HSE06 run on Sr2Hf3O8 [C2/m], S substituting for O (site 2 of 3), 1 in 16 finished: a = 12.17 Å, lattice parameter b = 6.610 Å, c lattice constant = 5.473 Å, average distance from the impurity site to the 2 nearest atoms = 2.516 Å, ΔV/V (per-atom volumes) = 2.868 %
r2SCAN run on K2CuO2 [I4/mmm], (110) surface, 10.9 Å film finished: magnetic moment per atom = 0.20 μB per atom
HSE06+D3 run on PbTiO3 [P21/m] finished: average electron effective mass = 0.73 m_e
optB88-vdW run on SrPdRuGe2 [I-4m2], (100) face, 8.4 Å film finished: E_vac − E_F = 4.00 eV
PBEsol run on Ti3TaCo8 [R3m], neutral Co vacancy (site 4 of 4), 36-atom cell, from the pure elements finished: E_form = 2.07 eV
AM05 run on Pd6Ag2B [Fm-3m], neutral Ag vacancy, 36-atom cell (remark: doubtful) finished: DOS near E_F (about ±0.4 eV) = 0.666 states/eV per atom
PBEsol run on Mg2RuPt9 [P4/mmm], neutral Mg vacancy, 24-atom cell, from the pure elements finished: E_form = 3.33 eV
r²SCAN+D3(BJ)-ATM run on Sc4AuGa3 [P4/mmm], (110) face, 4.7 Å film finished: computed E_gap = 0.00 eV
HSE06 run on BaPt2Zn4, (100) film, about 8 Å thick (on the ordered crystal's own axes) finished: E_vac − E_F = 3.79 eV
r2SCAN run on LaAu2ZnGa [I-4m2], (100) face, 6.5 Å film finished: average nearest-neighbor distance = 2.687 Å, film thickness (nucleus to nucleus) = 4.780 Å, shortest interatomic distance = 2.509 Å
RS-DDH run on MgSnO2 [Aem2], neutral O interstitial, 32-atom cell finished: computed gap between the highest occupied and lowest unoccupied levels = 1.037 eV
HSE06 run on LaNiSb2 [P4/nmm] finished: DOS near E_F (about ±0.4 eV) = 0.419 states/eV per atom
PBEsol run on Sc3RhGa2 [P4/mmm] finished: heat of formation = -0.76 eV/atom
LDA run on ZnO [Pnma], (001) face, 10.4 Å film (remark: doubtful: it includes the strain energy of another functional's geometry) finished: surface energy per unit area = 0.77 J m⁻²
OFR2 run on Au2CuZn4 [R-3m], (0001) face, 13.6 Å film finished: E_vac − E_F = 4.09 eV
HSE06 run on TiRhSi [Pnma] finished: heat of formation = -1.14 eV/atom